First-principles data

* monoclinic HgZn5Se3Te3 (Cm), neutral Se antisite on the Te site (Se_Te) (site 2 of 3), 36-atom cell: r²SCAN average outward breathing displacement of the defect's nearest neighbours -0.132 angstrom, largest displacement of a host atom 0.143 angstrom
* VIr7 (Fm-3m), neutral V-on-Ir antisite (next to 10 Ir and 2 V), 32-atom cell: r²SCAN average outward breathing displacement of the defect's nearest neighbours -0.017 angstrom, largest displacement of a host atom 0.039 angstrom
* rhombohedral SrHfP2 (R3m), neutral Sr vacancy (V_Sr), 28-atom cell: r²SCAN average outward breathing displacement of the defect's nearest neighbours 0.018 angstrom, largest displacement of a host atom 0.103 angstrom
* Sc4BiAsSe2 (P2/m), neutral Se vacancy (site 2 of 2), 32-atom cell: r²SCAN average outward breathing displacement of the defect's nearest neighbours -0.021 angstrom, largest displacement of a host atom 0.044 angstrom
* monoclinic HfSnS3Te (Cm), neutral Sn antisite on the S site (Sn_S) (site 2 of 6), 24-atom cell: r2SCAN+D3(BJ) average outward breathing displacement of the defect's nearest neighbours 0.086 angstrom, largest displacement of a host atom 0.783 angstrom
* orthorhombic Mg3Cd4ZnO8 (Pmm2), neutral Mg vacancy (V_Mg) (site 2 of 2), 32-atom cell: r²SCAN average outward breathing displacement of the defect's nearest neighbours 0.202 angstrom, largest displacement of a host atom 0.329 angstrom
* hexagonal Mg2Si (P-62m), neutral Si vacancy (V_Si) (site 1 of 2), 54-atom cell: r²SCAN average outward breathing displacement of the defect's nearest neighbours -0.031 angstrom, largest displacement of a host atom 0.157 angstrom
* orthorhombic TiSn2 (Fddd), neutral Ti vacancy (V_Ti), 36-atom cell: r²SCAN average outward breathing displacement of the defect's nearest neighbours -0.046 angstrom, largest displacement of a host atom 0.223 angstrom
* NbW4Mo (P3m1), neutral W vacancy (next to 8 W), 36-atom cell: r²SCAN average outward breathing displacement of the defect's nearest neighbours -0.021 angstrom, largest displacement of a host atom 0.036 angstrom
* monoclinic SnGe4S2Te3 (Cm), neutral Te vacancy (V_Te) (site 2 of 3), 30-atom cell: r²SCAN average outward breathing displacement of the defect's nearest neighbours -0.740 angstrom, largest displacement of a host atom 3.470 angstrom
* orthorhombic HfSn2GeO8 (Immm), neutral Ge antisite on the Sn site (Ge_Sn), 24-atom cell: r²SCAN average outward breathing displacement of the defect's nearest neighbours -0.099 angstrom, largest displacement of a host atom 0.125 angstrom
* tetragonal YScRhPt (P4mm), neutral Sc antisite on the Y site (Sc_Y), 32-atom cell: r²SCAN average outward breathing displacement of the defect's nearest neighbours -0.051 angstrom, largest displacement of a host atom 0.081 angstrom
* tetragonal Co8Ge (I4/mmm), neutral Co vacancy (V_Co) (next to 11 Co and 1 Ge), 27-atom cell: r²SCAN average outward breathing displacement of the defect's nearest neighbours -0.016 angstrom, largest displacement of a host atom 0.101 angstrom
* W5Mo5Ge6 (P1), neutral Ge vacancy (next to 5 Mo and 5 W), 32-atom cell: r²SCAN average outward breathing displacement of the defect's nearest neighbours -0.071 angstrom, largest displacement of a host atom 0.160 angstrom
* hexagonal Ni6In2SnSb (P-6m2), neutral Sb antisite on the In site (Sb_In), 30-atom cell: r²SCAN average outward breathing displacement of the defect's nearest neighbours -0.061 angstrom, largest displacement of a host atom 0.094 angstrom
* monoclinic In3GaAl2As6 (Cm), neutral Al antisite on the In site (Al_In) (site 1 of 3), 36-atom cell: r²SCAN average outward breathing displacement of the defect's nearest neighbours -0.141 angstrom, largest displacement of a host atom 0.148 angstrom